* the gas-phase dissociative electron attachment e⁻ + Zr(SiH3)(NMe2)3 → Zr(NMe2)3 + SiH3⁻: B2GP-PLYP-D3(BJ)//ωB97X-D3(BJ) (remark: not checked against measurements) thermochemical threshold at 0 K 1.71 eV
* dissociative ionization of gaseous MoCl$_{5}$(OH) to MoCl$_{5}$⁺ + OH + 2e⁻ by electron impact: CCSD(T)//ωB97X-D3(BJ) (remark: not checked against measurements; some of this molecule's thresholds have a large triples correction) thermochemical threshold at 0 K 11.20 eV
* gas-phase dissociative ionization e⁻ + CrO2(OH)(OiPr) → CrO(OH)(OiPr) + O⁺ + 2 e⁻: r²SCAN-D4//ωB97X-D3(BJ) (remark: not checked against measurements; the double hybrid and the other functionals disagree) thermochemical threshold at 0 K 18.93 eV
* gas-phase dissociative ionization e⁻ + BBr3(NHMe2) → BBr2(NHMe2) + Br⁺ + 2 e⁻: PBE0-D3(BJ)//ωB97X-D3(BJ) (remark: not checked against measurements) thermochemical threshold at 0 K 15.80 eV
* gas-phase dissociative ionization e⁻ + Zr(OMe)3(SMe) → Zr(OMe)3 + SMe⁺ (rearranged) + 2 e⁻: PBE0-D3(BJ)//ωB97X-D3(BJ) (remark: not checked against measurements) thermochemical threshold at 0 K 11.57 eV
* gas-phase ion-pair formation e⁻ + SiF2(NMe2) → SiF2⁻ + NMe2⁺ (rearranged) + e⁻: ωB97M-V//ωB97X-D3(BJ) (remark: not checked against measurements) thermochemical threshold at 0 K 7.41 eV
* gas-phase dissociative ionization e⁻ + MoO2Cl(NMe2) → MoO2Cl + NMe2⁺ (rearranged) + 2 e⁻: CCSD(T)//ωB97X-D3(BJ) (remark: not checked against measurements; some of this molecule's thresholds have a large triples correction) thermochemical threshold at 0 K 9.50 eV
* the gas-phase ion-pair formation e⁻ + SbCl2(NHtBu) → SbCl(NHtBu)⁺ + Cl⁻ + e⁻: ωB97M-V//ωB97X-D3(BJ) (remark: not checked against measurements) thermochemical threshold at 0 K 6.72 eV
* the gas-phase dissociative electron attachment e⁻ + VCp(OH) → V(OH) + Cp⁻: B2GP-PLYP-D3(BJ)//ωB97X-D3(BJ) (remark: not checked against measurements) thermochemical threshold at 0 K 2.85 eV
* gas-phase ion-pair formation e⁻ + RhCp(vtms)(CO) → RhCp(CO)⁻ + SiMe3(vinyl)⁺ + e⁻, vtms: vinyltrimethylsilane: r²SCAN-D4//ωB97X-D3(BJ) (remark: not checked against measurements) thermochemical threshold at 0 K 9.35 eV
* gas-phase dissociative ionization e⁻ + PMe2(OiPr) → PMe2⁺ + OiPr + 2 e⁻: ωB97M-V//ωB97X-D3(BJ) (remark: not checked against measurements) thermochemical threshold at 0 K 11.47 eV
* gas-phase dissociative ionization e⁻ + IrCp(vtms)(CO) → IrCp(CO)⁺ + SiMe3(vinyl) + 2 e⁻, vtms: vinyltrimethylsilane: r²SCAN-D4//ωB97X-D3(BJ) (remark: not checked against measurements) thermochemical threshold at 0 K 9.77 eV